DFT results

According to HSE06 + SOC, CaSr₂As₂ (Ibam) has an a-axis Seebeck coefficient α_a (undoped, T = 900 K) of -961 μV K⁻¹, an undoped thermopower at 900 K with ∇T along b of -11 μV K⁻¹ and an intrinsic Seebeck coefficient along the c axis at 900 K of -346 μV K⁻¹.
According to HSE06, holes in Pm2O3 (P-3m1) has a Seebeck coefficient α for a doping density of 1e+18/cm³ at 300 K of 578 μV K⁻¹, a Seebeck coefficient α for a doping density of 1e+19/cm³ at 300 K of 384 μV K⁻¹, a Seebeck coefficient α for a doping density of 1e+20/cm³ at 300 K of 221 μV K⁻¹ and a Seebeck coefficient α for a doping density of 1e+21/cm³ at 300 K of 128 μV K⁻¹.
At the r2SCAN + SOC level, Cu2CdSnTeSe3 (Cm) (remark: The undoped crystal's own electrons and holes change the coefficient by 10 μV/K or more up to 10¹⁹ per cm³ at 300 K, up to 10²⁰ at 600 K and up to 10²⁰ at 900 K, and the second set's often at heavier doping and lower temperature too. Those values, of which some even have their sign reversed, hang on the gap, and on giving electrons and holes the same relaxation time. r2SCAN usually makes a gap too narrow. HSE06 gives these bands a gap of 0.53 eV) shows a S (undoped, highest-σ direction, 300 K) of -40 μV K⁻¹, a S (undoped, highest-σ direction, 600 K) of -43 μV K⁻¹, a S (undoped, highest-σ direction, 900 K) of -40 μV K⁻¹, a Seebeck coefficient S of the undoped material at 300 K along the axis of second-highest conductivity of -85 μV K⁻¹, a Seebeck coefficient S of the undoped material at 600 K along the axis of second-highest conductivity of -88 μV K⁻¹ and a Seebeck coefficient S of the undoped material at 900 K along the axis of second-highest conductivity of -84 μV K⁻¹.
At the PBEsol + SOC level, AlHf₂N MAX phase (P6₃/mmc) shows a plasma frequency along the a axis of 4.3 eV and a plasma frequency ω_p along c of 3.6 eV.
At the r2SCAN + SOC level, holes in NaBS2 (R-3c) shows a Seebeck coefficient α for a doping density of 1e+18/cm³ at 600 K of 623 μV K⁻¹, a Seebeck coefficient α for a doping density of 1e+19/cm³ at 600 K of 426 μV K⁻¹, a Seebeck coefficient α for a doping density of 1e+20/cm³ at 600 K of 239 μV K⁻¹ and a Seebeck coefficient α for a doping density of 1e+21/cm³ at 600 K of 92 μV K⁻¹.
At the r2SCAN level, PrSr₂SbO₆ (P2₁/c) (at a temperature of 300 K) shows a lattice heat conductivity of 2.5 W/(m K), a κ_L (isotopically pure) of 2.5 W/(m K), a lattice thermal conductivity including grain-boundary scattering (100 nm grains) of 2.0 W/(m K), a lattice thermal diffusivity of 1.1 mm²/s, a C_V/V of 2.27 MJ/(m³ K) and a heat-capacity-weighted anharmonic linewidth (% of frequency) of 3.2.
According to HSE06 + SOC, electrons in AgTaS3 (Cmcm) has a Seebeck coefficient α for a doping density of 1e+18/cm³ at 300 K of -398 μV K⁻¹, a Seebeck coefficient α for a doping density of 1e+19/cm³ at 300 K of -208 μV K⁻¹, a Seebeck coefficient α for a doping density of 1e+20/cm³ at 300 K of -68 μV K⁻¹ and a Seebeck coefficient α for a doping density of 1e+21/cm³ at 300 K of -28 μV K⁻¹.
According to r2SCAN, ZrSe₂ (zirconium(IV) selenide) (P2₁/m) has a vibrational contribution to the free energy at 50 K of 28 meV per atom, a vibrational contribution to the free energy at 100 K of 24 meV per atom, a vibrational contribution to the free energy at 200 K of 3 meV per atom, a vibrational contribution to the free energy at 298 K of -28 meV per atom, a vibrational contribution to the free energy at 600 K of -168 meV per atom and a vibrational contribution to the free energy at 1000 K of -413 meV per atom.
According to PBEsol+U, La2NiO4 (P42/ncm) has a static dielectric constant of 25.2.
According to HSE06 + SOC, conduction-band electrons in antifluorite dipotassium hexachloroplatinate has a (S²σ/τ)_max at T = 300 K of 9.5 ×10¹⁰ W/(m K² s), a (S²σ/τ)_max at T = 600 K of 24 ×10¹⁰ W/(m K² s) and a (S²σ/τ)_max at T = 900 K of 36 ×10¹⁰ W/(m K² s).
At the r2SCAN + SOC level, conduction-band electrons in orthorhombic calcium dibromide shows a Seebeck coefficient α for a doping density of 1e+18/cm³ at 900 K of -681 μV K⁻¹, a Seebeck coefficient α for a doping density of 1e+19/cm³ at 900 K of -484 μV K⁻¹, a Seebeck coefficient α for a doping density of 1e+20/cm³ at 900 K of -296 μV K⁻¹ and a Seebeck coefficient α for a doping density of 1e+21/cm³ at 900 K of -154 μV K⁻¹.
At the PBEsol + SOC level, PtB (platinum monoboride) (P3̄m1) shows an ω_p of 2.6 eV, a root mean square electron velocity on the Fermi surface of 0.57 ×10⁶ m/s, a ħω_ln of 13 meV, a coupling-weighted RMS phonon energy of 36 meV, an Eliashberg function moment 2∫ω α²F(ω) dω of 130 meV² and a phonon energy at 50% of the integrated e-ph coupling strength λ of 10 meV.